[TPSS] MgLaLuO4 (I4mm, #107) (remark: doubtful: it includes the strain energy of another functional's geometry): enthalpy of formation = -3.17 eV/atom
[WC] CuBiO2 (R-3m): enthalpy of formation = -0.63 eV/atom
[PBE+D3(BJ)] orthorhombic SrSnO3 (Pnma) (remark: doubtful: it includes the strain energy of another functional's geometry): enthalpy of formation = -2.33 eV/atom
[GGA-PBEsol] Pt8Al2Te (P4/mmm, #123): enthalpy of formation = -0.53 eV/atom
[r²SCAN] Sn2Ge3Pb7 (P3m1, #156): enthalpy of formation = 0.22 eV/atom
[r2SCAN+D3(BJ)-ATM] SrCaAsI (Pmm2) (remark: doubtful: it includes the strain energy of another functional's geometry): enthalpy of formation = -1.40 eV/atom
[optB88-vdW] HgSiSb2 (R3m) (remark: doubtful: it includes the strain energy of another functional's geometry): enthalpy of formation = 0.30 eV/atom
[MACE-MPA-0 (machine-learned potential)] NbMoSe2Te2 (P3m1, #156) (remark: doubtful: it includes the strain energy of another functional's geometry): enthalpy of formation = -0.52 eV/atom
[PW91] Hf2TiN3 (P2/m, #10): enthalpy of formation = -1.95 eV/atom
[GGA-PBEsol] Mo2WSe9 (P-3m1): enthalpy of formation = 0.20 eV/atom
[PET-OMat-S (machine-learned potential)] InAl2As3 (P3m1, #156) (remark: doubtful: it includes the strain energy of another functional's geometry): enthalpy of formation = 0.11 eV/atom
[GGA-PBE] Ag2P2S3Te3 (Cm, #8) (remark: doubtful: it includes the strain energy of another functional's geometry): enthalpy of formation = -0.01 eV/atom
[BLYP] LiGaSe2 (Ibam) (remark: doubtful: it includes the strain energy of another functional's geometry): enthalpy of formation = -0.84 eV/atom
[PET-OMat-S (machine-learned potential)] Fe4PtNi3 (I4/mmm, #139): enthalpy of formation = -0.10 eV/atom
[GGA-PBEsol] CO2 (P3_221, #154): enthalpy of formation = -0.88 eV/atom
[GGA-PBE] Fe4CoB2P (I4/mcm, #140): enthalpy of formation = -0.39 eV/atom
[GGA-PBEsol] TiW2AlCo8 (P3m1, #156): enthalpy of formation = -0.14 eV/atom
[PET-OMat-S (machine-learned potential)] Cd6S5Te (P3m1, #156): enthalpy of formation = -0.59 eV/atom
[GGA-PBEsol] Hg2Sb2Te5 (P3m1), P3m1 order with 29% unlike pairs: enthalpy of formation = -0.07 eV/atom
[PET-OMAD-S (machine-learned potential)] Hf2Te3Se, 2D slab: enthalpy of formation = -0.93 eV/atom
[DFT-LDA] 4H-SiC (P6_3mc, #186) (remark: doubtful: it includes the strain energy of another functional's geometry): enthalpy of formation = -0.28 eV/atom [measured: formation enthalpy -66.6 kJ/mol (4H)]
[PBE+U] Mg2CoSi2O7 (P-42_1m, #113): enthalpy of formation = -2.75 eV/atom
[DFT-LDA] rhombohedral GeSe: enthalpy of formation = -0.25 eV/atom [measured: GeSe (Pnma): formation enthalpy -50.3 kJ/mol, or -0.261 eV/atom (298.15 K, fluorine combustion calorimetry)]
[PET-MAD-S 1.6+D3(BJ) (machine-learned potential)] Cs4ZrSnI12 (R-3m, #166): enthalpy of formation = -1.53 eV/atom
[GGA-PBEsol] Ge2SbAuTe5 (P3m1, #156): enthalpy of formation = -0.07 eV/atom
[PBE+U] V3Mn9O16 (C2, #5): enthalpy of formation = -2.14 eV/atom
[GGA-PBEsol] B3Al3N4P2 (Cm, #8): enthalpy of formation = -0.71 eV/atom
[MACE-MPA-0 (machine-learned potential)] In5AlP6 (P-4m2, #115): enthalpy of formation = -0.29 eV/atom
[MACE-MPA-0 (machine-learned potential)] InGa3B4O12 (R32): enthalpy of formation = -2.24 eV/atom
[GGA-PBEsol] Al3In2P3Sb2 (Cm): enthalpy of formation = -0.23 eV/atom
[r²SCAN] PtNi3Ge2Si2 (Pm, #6) (remark: doubtful: it includes the strain energy of another functional's geometry): enthalpy of formation = -0.41 eV/atom
[DFT-LDA] CoNi4Si10 (I4/m, #87): enthalpy of formation = -0.44 eV/atom